Relaxed structures from a DFT study of N on O's site near the interface of SiO2 on Si(001)

They can include metastable forms and reference structures, such as a clean host or a free molecule. Learned potentials proposed many of the starting structures, and made any amorphous part.

A periodic cell (H12NO171Si332, net moment 1 μB), relaxed in HSE06:
516
Lattice="12.1738 12.1738 0 -12.1738 12.1738 0 -0.3008 0.1299 29.8115" pbc="T T T"
O 0.97 8.325 0.041
O 0.967 20.512 0.035
O 5.984 6.084 0.129
Si -2.792 11.257 0.134
Si 9.368 11.265 0.132
O 5.98 18.262 0.138
O 3.824 13.548 0.255
N -8.339 13.573 0.289
Si 2.466 8.947 0.422
Si 2.455 21.147 0.421
O -1.735 10.107 0.522
Si -9.904 13.115 0.524
O -1.74 22.296 0.519
Si 4.498 5.55 0.641
Si 2.272 13.096 0.572
Si -4.707 6.633 0.698
Si -0.445 7.677 0.658
Si -5.039 10.586 0.656
Si 7.129 10.57 0.656
Si -6.833 14.103 0.667
Si 5.301 14.093 0.722
Si 4.487 17.744 0.651
Si -4.702 18.797 0.691
Si -0.446 19.865 0.66
Si -0.27 3.902 0.766
Si -0.232 16.097 0.782
Si -2.616 3.299 0.928
Si -2.567 15.474 0.922
O -2.294 12.5 1.021
O 9.859 12.509 1.021
Si -9.861 10.998 1.717
Si 2.331 10.978 1.707
Si 3.527 7.333 1.84
Si 3.522 19.533 1.841
Si 1.101 2.428 1.988
Si -0.068 5.867 2.011
Si -4.963 8.605 1.958
Si 7.212 8.591 1.954
Si -1.256 9.431 1.955
Si -6.044 12.263 1.96
Si 6.12 12.252 1.951
Si 1.134 14.607 1.985
Si -0.061 18.062 2.016
Si -1.262 21.616 1.952
Si -3.757 4.982 2.064
Si -7.341 15.912 2.084
Si 4.826 15.92 2.079
Si -3.746 17.143 2.05
Si -2.501 13.576 2.236
Si 9.653 13.578 2.242
Si -7.996 11.575 3.147
Si 0.528 10.411 3.189
Si 4.181 11.559 3.166
Si 0.518 22.589 3.196
Si 2.931 3.128 3.31
Si 1.774 6.636 3.274
Si -6.844 8.022 3.255
Si 5.331 8.008 3.255
Si 2.935 15.319 3.337
Si 1.777 18.828 3.283
Si -1.921 5.559 3.411
Si -3.127 9.096 3.356
Si 9.043 9.095 3.353
Si -5.517 16.458 3.423
Si 6.643 16.466 3.426
Si -1.919 17.734 3.407
Si -0.601 1.78 3.476
Si -4.351 12.866 3.459
Si 7.804 12.863 3.459
Si -0.581 13.953 3.468
Si 1.136 8.544 4.561
Si -7.42 9.818 4.638
Si 4.758 9.802 4.644
Si -8.619 13.395 4.574
Si 3.554 13.396 4.577
Si 1.132 20.726 4.57
Si -1.3 3.681 4.713
Si 2.372 4.906 4.727
Si -6.18 6.187 4.654
Si 5.997 6.178 4.653
Si -3.723 10.963 4.692
Si 8.444 10.962 4.689
Si -0.042 12.106 4.741
Si -1.29 15.854 4.704
Si 2.372 17.097 4.737
Si -0.05 24.283 4.746
Si -2.516 7.347 4.781
Si -4.958 14.659 4.806
Si 7.205 14.662 4.802
Si -2.517 19.52 4.778
Si 4.207 5.523 6.044
Si -0.643 7.972 6.033
Si 2.938 9.154 5.987
Si -5.578 10.374 6.021
Si 6.597 10.368 6.025
Si -10.389 12.787 6.026
Si 1.787 12.784 6.028
Si -6.836 14.011 6.029
Si 5.335 14.011 6.034
Si -0.648 20.147 6.037
Si 2.937 21.339 5.987
Si -3.111 3.077 6.093
Si 0.527 4.303 6.053
Si -4.372 6.74 6.071
Si -1.905 11.557 6.064
Si 10.26 11.557 6.065
Si -3.1 15.25 6.09
Si 0.527 16.483 6.056
Si 4.206 17.71 6.051
Si -4.369 18.91 6.071
Si 1.145 2.455 7.375
Si -3.745 4.907 7.422
Si -0.068 6.134 7.396
Si 3.571 7.349 7.384
Si -4.968 8.563 7.416
Si 7.206 8.559 7.418
Si -1.289 9.755 7.429
Si -9.814 10.972 7.39
Si 2.362 10.966 7.388
Si -6.185 12.199 7.386
Si 5.987 12.197 7.386
Si -2.5 13.405 7.406
Si 9.667 13.405 7.407
Si 1.146 14.631 7.373
Si -7.394 15.849 7.388
Si 4.778 15.854 7.389
Si -3.74 17.078 7.421
Si -0.071 18.31 7.4
Si 3.571 19.533 7.387
Si -1.295 21.93 7.431
Si -0.68 1.86 8.746
Si -4.348 12.814 8.737
Si 7.822 12.813 8.74
Si -0.676 14.034 8.747
Si -9.216 15.253 8.742
Si 2.958 15.254 8.743
Si -1.9 5.522 8.751
Si 1.756 6.724 8.751
Si -6.783 7.942 8.774
Si 5.39 7.935 8.772
Si -3.129 9.145 8.776
Si 0.535 10.396 8.763
Si -8 11.578 8.752
Si 4.174 11.575 8.752
Si -5.571 16.446 8.761
Si 6.6 16.448 8.763
Si -1.901 17.697 8.754
Si 1.755 18.903 8.751
Si -3.131 21.318 8.779
Si 0.531 22.572 8.763
Si -1.277 3.693 10.106
Si 2.372 4.898 10.112
Si -2.536 7.304 10.134
Si 1.124 8.548 10.091
Si -7.389 9.769 10.117
Si 4.785 9.765 10.115
Si -3.737 10.999 10.099
Si 8.434 10.998 10.101
Si -12.25 12.231 10.118
Si -0.073 12.23 10.117
Si -8.612 13.422 10.094
Si 3.562 13.422 10.092
Si -4.94 14.633 10.114
Si 7.232 14.634 10.115
Si -1.275 15.867 10.107
Si 2.372 17.075 10.111
Si -6.186 18.265 10.133
Si 5.987 18.268 10.134
Si -2.537 19.478 10.137
Si 1.123 20.725 10.092
Si 2.948 9.137 11.439
Si -6.782 14.022 11.444
Si 5.39 14.022 11.444
Si 2.947 21.314 11.439
Si -3.112 3.104 11.463
Si 0.567 4.275 11.47
Si 4.169 5.494 11.517
Si -4.358 6.676 11.505
Si -0.696 7.927 11.453
Si -5.563 10.399 11.458
Si 6.609 10.397 11.458
Si -1.915 11.628 11.452
Si 10.257 11.629 11.453
Si -10.43 12.838 11.48
Si 1.746 12.837 11.479
Si -3.112 15.277 11.463
Si 0.568 16.451 11.469
Si 4.168 17.67 11.517
Si -4.359 18.849 11.506
Si -0.696 20.102 11.454
Si -0.036 6.101 12.801
Si 3.53 7.346 12.846
Si -4.987 8.549 12.777
Si 7.186 8.548 12.778
Si -1.342 9.768 12.758
Si -9.844 10.963 12.761
Si 2.33 10.961 12.759
Si -6.177 12.226 12.822
Si 5.995 12.225 12.821
Si -2.495 13.472 12.816
Si 9.678 13.473 12.817
Si -7.37 15.812 12.846
Si 4.804 15.813 12.845
Si -0.035 18.277 12.801
Si 3.529 19.522 12.845
Si -1.343 21.943 12.76
Si 1.184 2.484 12.889
Si -3.73 4.862 12.915
Si 1.186 14.659 12.887
Si -3.731 17.035 12.915
Si -3.186 9.201 14.105
Si 8.987 9.201 14.105
Si 0.499 10.322 14.078
Si -8.034 11.556 14.118
Si 4.138 11.555 14.117
Si 0.499 22.498 14.08
Si -0.681 1.902 14.205
Si -1.819 5.509 14.176
Si 1.734 6.694 14.238
Si -6.801 7.98 14.151
Si 5.372 7.978 14.153
Si -4.347 12.925 14.154
Si 7.826 12.925 14.154
Si -0.679 14.076 14.202
Si -1.819 17.685 14.175
Si 1.735 18.87 14.238
Si -9.125 15.187 14.283
Si 3.049 15.187 14.282
Si -5.599 16.396 14.275
Si 6.574 16.397 14.274
Si -2.456 7.404 15.415
Si -3.804 11.067 15.423
Si 8.369 11.068 15.423
Si -0.101 12.15 15.405
Si -2.458 19.578 15.416
Si -0.101 24.325 15.408
Si -6.2 6.166 15.476
Si 1.052 8.543 15.545
Si -7.401 9.786 15.528
Si 4.772 9.785 15.528
Si -6.2 18.339 15.479
Si 1.052 20.717 15.546
Si -1.253 3.712 15.629
Si 2.5 4.894 15.594
Si -8.584 13.272 15.617
Si 3.589 13.272 15.616
Si -1.251 15.887 15.624
Si 2.501 17.069 15.593
Si -5.031 14.564 15.743
Si 7.142 14.564 15.744
Si -4.232 6.597 16.633
Si -4.232 18.769 16.636
Si -1.892 11.431 16.708
Si 10.281 11.431 16.709
Si -9.338 9.351 16.802
Si 2.834 9.352 16.802
Si -5.735 10.928 16.757
Si 6.438 10.927 16.755
Si -10.398 12.271 16.794
Si 1.774 12.271 16.791
Si -3.291 3.56 16.876
Si 0.682 4.317 16.921
Si -0.923 8.456 16.866
Si -3.288 15.732 16.871
Si 0.682 16.492 16.919
Si -0.924 20.629 16.867
Si 4.305 5.573 17.003
Si -6.643 13.214 16.994
Si 5.53 13.212 16.992
Si 4.306 17.746 17.001
O -3.884 5.07 17.105
O -3.881 17.242 17.105
O -1.435 9.951 17.232
O -1.436 22.124 17.233
O -9.848 10.817 17.302
O 2.325 10.818 17.302
O 0.399 5.764 17.607
O 0.399 17.939 17.603
H -7.382 16.52 17.699
H 4.794 16.519 17.697
O -4.324 7.633 17.889
H -2.134 12.312 17.881
H 10.038 12.31 17.882
O -4.326 19.804 17.893
O 3.081 8.42 18.139
O -5.295 10.158 18.15
O 6.878 10.156 18.148
O 3.084 20.592 18.138
O 1.053 3.332 18.169
O -10.905 12.929 18.192
O 1.263 12.929 18.188
O 1.051 15.508 18.167
O -2.961 3.114 18.417
O -0.834 7.834 18.371
O -2.952 15.283 18.41
O -0.835 20.007 18.372
Si 4.15 7.3 18.641
Si 4.154 19.472 18.64
Si -0.474 6.341 18.833
Si -5.141 8.681 18.796
Si 7.03 8.68 18.797
Si -0.471 18.514 18.833
O -6.627 8.069 18.946
O 5.544 8.07 18.948
Si 1.585 2.083 19.036
O -1.813 5.466 18.979
Si 1.582 14.256 19.032
O -1.808 17.637 18.981
Si -7.573 13.5 19.209
Si 4.599 13.5 19.206
O 3.192 14.349 19.23
O -8.979 14.352 19.235
Si -2.513 4.149 19.588
Si -2.512 16.319 19.583
O -7.866 12.012 19.818
O 4.311 12.012 19.822
O 3.722 6.722 20.121
O 3.728 18.895 20.12
O 0.394 6.333 20.173
O -4.338 8.83 20.185
O 7.832 8.834 20.186
O -6.548 14.278 20.193
O 5.621 14.285 20.187
O 0.401 18.508 20.17
O 0.777 1.973 20.434
O -3.77 4.641 20.445
O 0.776 14.147 20.431
O -3.779 16.808 20.427
O -1.418 3.406 20.473
O -1.424 15.575 20.476
H -10.052 11.002 20.623
H 2.126 11 20.627
O -6.101 17.906 20.793
O 6.082 17.914 20.799
H 2.404 7.948 21.064
O -3.458 11.144 21.133
O 8.703 11.155 21.128
Si -8.719 11.389 21.077
Si 3.458 11.391 21.081
O -1.59 13.043 21.139
O 10.581 13.048 21.14
O -4.179 13.634 21.107
O 7.993 13.646 21.091
H 2.422 20.111 21.055
Si -0.644 2.195 21.172
Si -0.644 14.366 21.171
Si 4.704 6.359 21.381
Si 4.708 18.534 21.383
Si -4.906 4.925 21.529
Si -4.056 9.695 21.521
Si 8.118 9.702 21.52
Si -5.631 14.196 21.521
Si 6.541 14.2 21.512
Si -4.908 17.096 21.518
Si 0.541 19.141 21.644
Si 0.532 6.959 21.65
O 1.706 8.059 21.715
O -7.965 10.105 21.704
O 4.212 10.11 21.715
Si -3.063 12.608 21.664
Si 9.104 12.618 21.658
O 1.726 20.228 21.707
O -0.836 19.869 22.041
O -0.852 7.666 22.057
O -5.459 15.692 22.103
O 6.709 15.694 22.103
O -7.131 7.699 22.207
O 5.047 7.699 22.201
O -8.827 12.526 22.225
O 3.346 12.533 22.225
O 4.004 5.239 22.303
O -5.454 9.804 22.306
O 6.724 9.802 22.315
O 4.008 17.407 22.298
O -2.985 9.023 22.502
O -2.974 21.214 22.495
O 0.79 5.701 22.631
Si -6.94 9.254 22.599
Si 5.238 9.251 22.603
O 5.854 13.26 22.646
O 0.782 17.886 22.633
O -0.403 2.658 22.701
O -6.323 13.261 22.657
O -0.4 14.83 22.699
O -4.405 5.819 22.781
O -4.396 18.001 22.757
O -2.209 4.572 23.206
Si -1.792 8.238 23.221
Si -7.848 13.321 23.227
Si 4.333 13.319 23.226
O -8.289 14.867 23.167
O 3.894 14.865 23.186
O -2.205 16.744 23.194
Si -1.779 20.427 23.208
O -3.126 12.689 23.279
O 9.027 12.707 23.273
Si 3.874 4.24 23.569
Si 3.875 16.417 23.571
Si -1.17 3.512 23.841
Si -1.169 15.687 23.835
Si -3.213 17.828 23.846
Si -3.222 5.644 23.868
O -2.445 7.036 24.093
O -2.429 19.215 24.067
Si 1.079 5.32 24.163
O -0.91 9.151 24.23
O -7.175 9.424 24.199
O 5.003 9.408 24.204
Si 1.076 17.498 24.162
O -0.903 21.332 24.227
O 2.459 4.521 24.275
O 2.457 16.699 24.269
O -0.852 12.426 24.474
O 11.293 12.41 24.467
Si -2.307 13.108 24.598
Si 9.848 13.111 24.595
O -2.068 2.522 24.741
O -0.084 4.33 24.712
O 4.246 12.639 24.7
O -7.947 12.656 24.706
O -2.067 14.697 24.737
O -0.085 16.504 24.709
O -7.132 16.693 24.658
O 5.04 16.709 24.662
O 1.143 6.673 25.025
O -10.485 12.001 24.975
O 1.707 11.995 24.987
O 1.142 18.847 25.029
O 4.81 7.044 25.171
O 4.802 19.238 25.165
O -3.772 5.114 25.282
O -3.769 17.313 25.261
Si -6.741 8.517 25.473
Si 5.438 8.499 25.476
O -5.118 8.511 25.639
O 7.06 8.494 25.645
Si -11.961 12.162 25.615
Si 0.231 12.156 25.626
Si -0.997 9.372 25.84
Si -9.104 12.29 25.781
Si 3.094 12.281 25.781
Si -0.998 21.552 25.837
Si 4.949 5.596 25.863
O -3.077 12.618 25.908
O 9.067 12.632 25.903
Si 4.943 17.793 25.86
O -2.584 9.413 26.121
O -2.586 21.588 26.113
O -0.246 10.745 26.299
O -0.252 22.925 26.3
Si 1.128 7.374 26.475
O 2.262 8.526 26.511
Si 1.122 19.549 26.479
O 2.262 20.693 26.521
O 0.3 1.321 26.569
O -0.3 8.132 26.632
Si -4.098 9.274 26.646
Si 8.076 9.274 26.644
O 0.327 13.477 26.598
O -0.303 20.311 26.631
O -8.878 11.008 26.731
O 3.316 11.008 26.745
Si -4.399 17.258 26.738
O -5.889 17.874 26.748
O 6.28 17.905 26.744
Si -4.421 5.077 26.753
O 3.685 5.204 26.768
O -4.694 10.768 26.837
O 7.468 10.764 26.824
O -9.293 13.562 26.767
O 2.917 13.566 26.758
O 3.682 17.4 26.768
O -7.365 8.995 26.892
O 4.812 8.979 26.894
Si -3.857 12.102 27.202
Si 8.291 12.106 27.195
O -4.633 15.732 27.185
O 7.465 15.733 27.208
Si -8.861 9.491 27.268
Si 3.319 9.482 27.268
Si 1.528 1.925 27.488
Si 1.567 14.098 27.484
O 1.733 3.548 27.638
O 1.404 6.203 27.577
O 1.758 15.719 27.639
O 1.392 18.374 27.581
Si 2.483 4.992 27.815
O -3.454 5.888 27.773
O -4.837 13.231 27.785
O 7.29 13.221 27.774
Si 2.485 17.178 27.816
O -3.441 18.088 27.751
O -4.003 8.481 28.048
O -4 20.672 28.056
O -2.821 11.715 28.38
O 9.326 11.731 28.377
Si -4.795 14.716 28.419
Si 7.291 14.697 28.425
Si -3.438 7.159 28.809
Si -3.433 19.343 28.804
O -9.17 9.401 28.858
O 3.007 9.386 28.856
O -10.995 13.395 28.905
O 1.284 13.392 28.915
H -0.169 4.27 29.171
H -6.13 10.498 29.23
H 6.037 10.485 29.229
H -0.138 16.458 29.183
O 3.17 5.176 29.274
O -6.154 14.836 29.292
O 5.897 14.77 29.262
O -3.501 15.007 29.336
O 3.17 17.354 29.276
O -1.912 7.423 29.351
O 8.553 14.998 29.379
O -1.91 19.605 29.353
